[GGA-PBEsol] Cd2S3Sn4Te3 (Amm2) (remark: doubtful: the cell and its end members may not have kept one structure): energy of mixing ΔE_mix (reference states: Sn2CdS3 and Sn2CdTe3, both in space group I4/mmm) = 63.54 meV/atom